Calculated properties

When barium erbium neptunium oxide (Ba3ErNp2O9) [Cm] is calculated with r²SCAN, the density-of-states mass of conduction electrons is 15 m0, the N_C (300 K) is 1.4e+21 per cm³, the gap to the next-higher conduction band in the same spin channel is 0.01 eV, the hole eff. mass is 40 m0, the density-of-states mass m_d* for holes is 12 m0 and the effective density of states in the valence band at 300 K is 1.1e+21 per cm³.
We ran r2SCAN+rVV10 on magnesium cadmium sulfide (MgCd4S5) [I-4] and found that its density-of-states mass of conduction electrons is 0.19 m0, its N_C (300 K) is 2.1e+18 per cm³, its spacing of the two lowest CBs is 3.23 eV, its hole eff. mass is 1.0 m0, its density-of-states mass m_d* for holes is 2.6 m0 and its effective density of states in the valence band at 300 K is 1e+20 per cm³.
We ran r2SCAN+rVV10 on cesium potassium calcium chloride (Cs2KCa2Cl7) [I4/mmm] and found that its density-of-states mass of conduction electrons is 0.45 m0, its N_C (300 K) is 7.5e+18 per cm³, its spacing of the two lowest CBs is 0.33 eV, its hole eff. mass is 6.0 m0, its density-of-states mass m_d* for holes is 13 m0 and its effective density of states in the valence band at 300 K is 1.1e+21 per cm³.
When rubidium iron oxide (Rb3FeO3) [C2/m] is calculated with r2SCAN+U, the density-of-states mass of conduction electrons is 0.62 m0, the N_C (300 K) is 1.2e+19 per cm³, the gap to the next-higher conduction band in the same spin channel is 0.56 eV, the hole eff. mass is 13 m0, the density-of-states mass m_d* for holes is 9.5 m0 and the effective density of states in the valence band at 300 K is 7.4e+20 per cm³.